DFT results

Compound	System	Theory	Remark	Result
SiOCN glass (H atomic fraction 11%, model stoichiometry Si40O40N18C10H14)	one H2O molecule	transition-state theory on r²SCAN+rVV10	not checked against measurements; the glass is a bond-switching model; for the intact gas, which may also react with the glass; uncertain by an order of magnitude or more; a real film may be far more permeable; in some cells the top is approximate, as no saddle converged	dilute-gas permeability at 200 °C (log10 of the value in mol/(m s Pa), median of 5 cells) -16.2; dilute-gas permeability at 400 °C (log10 of the value in mol/(m s Pa), median of 5 cells) -15.8
hydrogenated amorphous silicon nitride (a-SiN:H, 20 at.% H, Si44N62H26 supercell)	one N2 molecule, diffusion bottleneck in a single cell, Si7N7 ring, centred 1.82 Å from the closest atom of the pristine glass, closest contact N···H at 2.21 Å	transition-state theory on r²SCAN+rVV10	not checked against measurements; the glass is a bond-switching model; for the intact gas, which may also react with the glass; uncertain by an order of magnitude or more; a real film may be far more permeable	decimal logarithm of the permeability P (mol m⁻¹ s⁻¹ Pa⁻¹) of that simulation cell in the dilute-gas limit at 25 °C -65.2; decimal logarithm of the permeability P (mol m⁻¹ s⁻¹ Pa⁻¹) of that simulation cell in the dilute-gas limit at 200 °C -46.9; decimal logarithm of the permeability P (mol m⁻¹ s⁻¹ Pa⁻¹) of that simulation cell in the dilute-gas limit at 400 °C -37.5
low-density amorphous SiO2	one triplet O2 molecule	transition-state theory on rev-vdW-DF2 on r²SCAN+rVV10 geometries	not checked against measurements; the glass is a bond-switching model; the search can miss sites where the gas takes an electron or reacts; uncertain by an order of magnitude or more; a real film may be far more permeable; in some cells the top is approximate, as no saddle converged, or what the saddle joins is unconfirmed	dilute-gas permeability at 25 °C (log10 of the value in mol/(m s Pa), median of 5 cells) -11.2; dilute-gas permeability at 200 °C (log10 of the value in mol/(m s Pa), median of 5 cells) -11.8; dilute-gas permeability at 400 °C (log10 of the value in mol/(m s Pa), median of 5 cells) -12.0; dilute-gas permeability at 900 °C (log10 of the value in mol/(m s Pa), median of 5 cells) -12.2
amorphous Si4O5N2	one N2 molecule	transition-state theory on r²SCAN on r²SCAN+rVV10 geometries	not checked against measurements; a learned potential made the glass; uncertain by an order of magnitude or more; a real film may be far more permeable	dilute-gas permeability at 25 °C (log10 of the value in mol/(m s Pa), median of 5 cells) -50.3; dilute-gas permeability at 200 °C (log10 of the value in mol/(m s Pa), median of 5 cells) -37.3; dilute-gas permeability at 400 °C (log10 of the value in mol/(m s Pa), median of 5 cells) -30.7; dilute-gas permeability at 900 °C (log10 of the value in mol/(m s Pa), median of 5 cells) -23.8
amorphous Si28B6P4O75 (BPSG, 3 B : 2 P : 14 Si)	one Kr atom, at the bottleneck in one glass model, encircled by 7 Si, 1 B, 3 P and 11 O atoms, centred 2.3 Å from the closest atom of the undistorted host, tightest contact 2.76 Å from guest Kr to host O	transition-state theory on r²SCAN+rVV10	not checked against measurements; the glass is a bond-switching model; uncertain by an order of magnitude or more; a real film may be far more permeable	decimal logarithm of the permeability P (mol m⁻¹ s⁻¹ Pa⁻¹) of that simulation cell in the dilute-gas limit at 25 °C -31.6; decimal logarithm of the permeability P (mol m⁻¹ s⁻¹ Pa⁻¹) of that simulation cell in the dilute-gas limit at 200 °C -25.0; decimal logarithm of the permeability P (mol m⁻¹ s⁻¹ Pa⁻¹) of that simulation cell in the dilute-gas limit at 400 °C -21.7; decimal logarithm of the permeability P (mol m⁻¹ s⁻¹ Pa⁻¹) of that simulation cell in the dilute-gas limit at 900 °C -18.3
hydrogenated amorphous silicon carbide (SiC:H) with 42% H (modelled as Si40C44H60)	one Ne atom, at one cell's bottleneck, in a ring of 9 Si and 9 C atoms, centred 1.67 Å from the nearest atom of the undisturbed glass, closest contact Ne to H 2.05 Å	transition-state theory on r²SCAN+rVV10	not checked against measurements; the glass is a bond-switching model; uncertain by an order of magnitude or more; a real film may be far more permeable	decimal logarithm of the permeability P (mol m⁻¹ s⁻¹ Pa⁻¹) of that simulation cell in the dilute-gas limit at 25 °C -29.4; decimal logarithm of the permeability P (mol m⁻¹ s⁻¹ Pa⁻¹) of that simulation cell in the dilute-gas limit at 200 °C -23.7; decimal logarithm of the permeability P (mol m⁻¹ s⁻¹ Pa⁻¹) of that simulation cell in the dilute-gas limit at 400 °C -20.7
amorphous SiO2 with one OH group to six Si (modelled as Si36O75H6)	one He atom	transition-state theory on r²SCAN+rVV10	not checked against measurements; the glass is a bond-switching model; uncertain by an order of magnitude or more; a real film may be far more permeable	dilute-gas permeability at 25 °C (log10 of the value in mol/(m s Pa), median of 5 cells) -17.4; dilute-gas permeability at 200 °C (log10 of the value in mol/(m s Pa), median of 5 cells) -15.8; dilute-gas permeability at 400 °C (log10 of the value in mol/(m s Pa), median of 5 cells) -15.0
porous OSG (SiCOH) network of composition Si27C18O45H54 with three Si atoms for every two methyl groups	one H2O molecule	transition-state theory on r²SCAN on r²SCAN+rVV10 geometries	the same calculation in r2SCAN+rVV10 missed its lab check on average over such films; the glass is a bond-switching model; may hold only below about 10^5 Pa; uncertain by an order of magnitude or more; a real film may be far more permeable; in some cells one of the path's saddles is unconfirmed, so the barrier may be too low, or a lower path may be missing	dilute-gas permeability at 25 °C (log10 of the value in mol/(m s Pa), median of 5 cells) -12.4
organosilicate glass (SiCOH) with one methyl group to each Si (modelled as Si22C22O33H66)	one Ar atom, at one cell's bottleneck, centred 1.81 Å from the nearest atom of the undisturbed glass, closest contact Ar to H 2.67 Å	transition-state theory on r²SCAN+rVV10	not checked against measurements; the glass is a bond-switching model; the top is approximate, as no saddle converged; uncertain by an order of magnitude or more; a real film may be far more permeable	decimal logarithm of the permeability P (mol m⁻¹ s⁻¹ Pa⁻¹) of that simulation cell in the dilute-gas limit at 25 °C -17.6; decimal logarithm of the permeability P (mol m⁻¹ s⁻¹ Pa⁻¹) of that simulation cell in the dilute-gas limit at 200 °C -16.2; decimal logarithm of the permeability P (mol m⁻¹ s⁻¹ Pa⁻¹) of that simulation cell in the dilute-gas limit at 400 °C -15.4
hydrogenated amorphous silicon carbonitride (SiCN:H) with 39% H (modelled as Si36N22C28H54)	one Kr atom	transition-state theory on PBE0-D3(BJ) on r²SCAN+rVV10 geometries	not checked against measurements; the glass is a bond-switching model; uncertain by an order of magnitude or more; a real film may be far more permeable	dilute-gas permeability at 25 °C (log10 of the value in mol/(m s Pa), median of 5 cells) -28.8; dilute-gas permeability at 200 °C (log10 of the value in mol/(m s Pa), median of 5 cells) -23.5; dilute-gas permeability at 400 °C (log10 of the value in mol/(m s Pa), median of 5 cells) -20.7
phosphosilicate glass with one P to eight Si (modelled as Si32P4O74)	one HF molecule, at one cell's bottleneck, centred 2.12 Å from the nearest atom of the undisturbed glass, closest contact H to O 1.96 Å	transition-state theory on r²SCAN+rVV10	not checked against measurements; the glass is a bond-switching model; may hold only below about 10^-1 Pa; a lower path may be missing; uncertain by an order of magnitude or more; a real film may be far more permeable	decimal logarithm of the permeability P (mol m⁻¹ s⁻¹ Pa⁻¹) of that simulation cell in the dilute-gas limit at 25 °C -13.5
OSG (SiCOH) with a Si-CH2-Si to Si-O-Si ratio of 1:3 (Si32C16O48H32 cell)	one triplet O2 molecule	transition-state theory on rev-vdW-DF2 on r²SCAN+rVV10 geometries	not checked against measurements; the glass is a bond-switching model; the search can miss sites where the gas takes an electron or reacts; uncertain by an order of magnitude or more; a real film may be far more permeable	dilute-gas permeability at 25 °C (log10 of the value in mol/(m s Pa), median of 5 cells) -24.8; dilute-gas permeability at 200 °C (log10 of the value in mol/(m s Pa), median of 5 cells) -21.0; dilute-gas permeability at 400 °C (log10 of the value in mol/(m s Pa), median of 5 cells) -19.0
carbon-doped oxide (SiCOH) with one CH3 for every three Si (amorphous Si30C10O55H30 model)	one NH3 molecule, at the limiting aperture of a single model cell, centered 2.13 Å from the closest atom of the undeformed glass, with a nearest contact of 1.85 Å from diffusant H to network O	transition-state theory on r²SCAN+rVV10	not checked against measurements; the glass is a bond-switching model; may hold only below about 10^5 Pa; what the saddle joins is unconfirmed; a lower path may be missing; the top is approximate, as no saddle converged; uncertain by an order of magnitude or more; a real film may be far more permeable	decimal logarithm of the permeability P (mol m⁻¹ s⁻¹ Pa⁻¹) of that simulation cell in the dilute-gas limit at 25 °C -18.0
hydrogenated amorphous carbon with 36 atomic percent hydrogen (simulated as C96H54)	one HF molecule	transition-state theory on r²SCAN on r²SCAN+rVV10 geometries	not checked against measurements; the glass is a bond-switching model; uncertain by an order of magnitude or more; a real film may be far more permeable	dilute-gas permeability at 200 °C (log10 of the value in mol/(m s Pa), median of 5 cells) -23.8; dilute-gas permeability at 400 °C (log10 of the value in mol/(m s Pa), median of 5 cells) -21.0
H12Si108 model of a-Si:H with 10% H	one H2 molecule, at the limiting aperture of a single model cell, centered 2.23 Å from the closest atom of the undeformed glass, with a nearest contact of 2.25 Å from diffusant H to network Si	transition-state theory on r²SCAN+rVV10	not checked against measurements; a learned potential made the glass; for the intact gas, which may also react with the glass; the gas only turns or shifts at the saddle; the barrier is only a lower bound for its path; uncertain by an order of magnitude or more; a real film may be far more permeable	decimal logarithm of the permeability P (mol m⁻¹ s⁻¹ Pa⁻¹) of that simulation cell in the dilute-gas limit at 25 °C -37.6; decimal logarithm of the permeability P (mol m⁻¹ s⁻¹ Pa⁻¹) of that simulation cell in the dilute-gas limit at 200 °C -28.4; decimal logarithm of the permeability P (mol m⁻¹ s⁻¹ Pa⁻¹) of that simulation cell in the dilute-gas limit at 400 °C -23.7
fluorinated silica glass (SiOF) at 7 at.% F (simulated as Si36F8O68)	one HF molecule, diffusion bottleneck of a single cell, in an Si6O6 ring, centered 2.26 Å from the closest atom of the guest-free glass, closest contact d(H–O) = 1.56 Å	transition-state theory on r²SCAN+rVV10	not checked against measurements; the glass is a bond-switching model; may hold only below about 10^4 Pa; uncertain by an order of magnitude or more; a real film may be far more permeable	decimal logarithm of the permeability P (mol m⁻¹ s⁻¹ Pa⁻¹) of that simulation cell in the dilute-gas limit at 25 °C -16.4
vitreous ZrO2	one H2 molecule, diffusion bottleneck of a single cell, in an Zr4O4 ring, centered 1.66 Å from the closest atom of the guest-free glass, closest contact d(H–O) = 1.57 Å	transition-state theory on r²SCAN+rVV10	not checked against measurements; a learned potential made the glass; for the intact gas, which may also react with the glass; uncertain by an order of magnitude or more; a real film may be far more permeable	decimal logarithm of the permeability P (mol m⁻¹ s⁻¹ Pa⁻¹) of that simulation cell in the dilute-gas limit at 25 °C -50.9; decimal logarithm of the permeability P (mol m⁻¹ s⁻¹ Pa⁻¹) of that simulation cell in the dilute-gas limit at 200 °C -37.2; decimal logarithm of the permeability P (mol m⁻¹ s⁻¹ Pa⁻¹) of that simulation cell in the dilute-gas limit at 400 °C -30.2
SiBCN glass (H atomic fraction 8%, model stoichiometry Si28B24N54C8H10)	one He atom	transition-state theory on rev-vdW-DF2 on r²SCAN+rVV10 geometries	not checked against measurements; the glass is a bond-switching model; uncertain by an order of magnitude or more; a real film may be far more permeable	dilute-gas permeability at 25 °C (log10 of the value in mol/(m s Pa), median of 5 cells) -18.9; dilute-gas permeability at 200 °C (log10 of the value in mol/(m s Pa), median of 5 cells) -16.8; dilute-gas permeability at 400 °C (log10 of the value in mol/(m s Pa), median of 5 cells) -15.7
amorphous Zr2Al2O7	one He atom	transition-state theory on rev-vdW-DF2 on r²SCAN+rVV10 geometries	not checked against measurements; a learned potential made the glass; uncertain by an order of magnitude or more; a real film may be far more permeable	dilute-gas permeability at 25 °C (log10 of the value in mol/(m s Pa), median of 5 cells) -48.5; dilute-gas permeability at 200 °C (log10 of the value in mol/(m s Pa), median of 5 cells) -35.6; dilute-gas permeability at 400 °C (log10 of the value in mol/(m s Pa), median of 5 cells) -29.1
vitreous Al2SiO5	one He atom, bottleneck geometry for a single cell: centre to nearest atom of the empty glass 1.67 Å, ring composition 2 Al, 3 Si and 5 O, shortest guest–glass separation He···O 2.08 Å	transition-state theory on r²SCAN+rVV10	not checked against measurements; a learned potential made the glass; uncertain by an order of magnitude or more; a real film may be far more permeable	decimal logarithm of the permeability P (mol m⁻¹ s⁻¹ Pa⁻¹) of that simulation cell in the dilute-gas limit at 25 °C -29.8; decimal logarithm of the permeability P (mol m⁻¹ s⁻¹ Pa⁻¹) of that simulation cell in the dilute-gas limit at 200 °C -23.7; decimal logarithm of the permeability P (mol m⁻¹ s⁻¹ Pa⁻¹) of that simulation cell in the dilute-gas limit at 400 °C -20.7; decimal logarithm of the permeability P (mol m⁻¹ s⁻¹ Pa⁻¹) of that simulation cell in the dilute-gas limit at 900 °C -17.6
vitreous Al2O3	one He atom, diffusion bottleneck of a single cell, in an Al4O4 ring, centered 1.82 Å from the closest atom of the guest-free glass, closest contact d(He–O) = 1.96 Å	transition-state theory on r²SCAN+rVV10	not checked against measurements; a learned potential made the glass; uncertain by an order of magnitude or more; a real film may be far more permeable	decimal logarithm of the permeability P (mol m⁻¹ s⁻¹ Pa⁻¹) of that simulation cell in the dilute-gas limit at 25 °C -48.3; decimal logarithm of the permeability P (mol m⁻¹ s⁻¹ Pa⁻¹) of that simulation cell in the dilute-gas limit at 200 °C -35.5; decimal logarithm of the permeability P (mol m⁻¹ s⁻¹ Pa⁻¹) of that simulation cell in the dilute-gas limit at 400 °C -29.0
vitreous Si2N2O	one H2 molecule, bottleneck geometry for a single cell: centre to nearest atom of the empty glass 1.97 Å, ring composition 6 Si, 2 N and 4 O, shortest guest–glass separation H···O 2.13 Å	transition-state theory on r²SCAN+rVV10	not checked against measurements; a learned potential made the glass; uncertain by an order of magnitude or more; a real film may be far more permeable	decimal logarithm of the permeability P (mol m⁻¹ s⁻¹ Pa⁻¹) of that simulation cell in the dilute-gas limit at 25 °C -33.7; decimal logarithm of the permeability P (mol m⁻¹ s⁻¹ Pa⁻¹) of that simulation cell in the dilute-gas limit at 200 °C -26.2; decimal logarithm of the permeability P (mol m⁻¹ s⁻¹ Pa⁻¹) of that simulation cell in the dilute-gas limit at 400 °C -22.5; decimal logarithm of the permeability P (mol m⁻¹ s⁻¹ Pa⁻¹) of that simulation cell in the dilute-gas limit at 900 °C -18.6
vitreous AlN	one Ne atom	transition-state theory on r²SCAN on r²SCAN+rVV10 geometries	not checked against measurements; a learned potential made the glass; uncertain by an order of magnitude or more; a real film may be far more permeable	dilute-gas permeability at 25 °C (log10 of the value in mol/(m s Pa), median of 5 cells) -85.1; dilute-gas permeability at 200 °C (log10 of the value in mol/(m s Pa), median of 5 cells) -59.0; dilute-gas permeability at 400 °C (log10 of the value in mol/(m s Pa), median of 5 cells) -45.7
vitreous Al3O3N	one Ar atom, bottleneck geometry for a single cell: centre to nearest atom of the empty glass 1.76 Å, ring composition 5 Al, 1 N and 4 O, shortest guest–glass separation Ar···O 2.42 Å	transition-state theory on r²SCAN+rVV10	not checked against measurements; a learned potential made the glass; bonds of the glass change; uncertain by an order of magnitude or more; a real film may be far more permeable	decimal logarithm of the permeability P (mol m⁻¹ s⁻¹ Pa⁻¹) of that simulation cell in the dilute-gas limit at 25 °C -99.3; decimal logarithm of the permeability P (mol m⁻¹ s⁻¹ Pa⁻¹) of that simulation cell in the dilute-gas limit at 200 °C -67.9; decimal logarithm of the permeability P (mol m⁻¹ s⁻¹ Pa⁻¹) of that simulation cell in the dilute-gas limit at 400 °C -52.1